Simulation summary

At the DFT (r2SCAN) level, Li2CaMg3 (space group P6/mmm, no. 191) shows a computed band gap of 0.00 eV. At the rev-vdW-DF2 level, Lu2(NO2)Cl5 (space group Cm, no. 8) shows a formation energy of -1.89 eV/atom.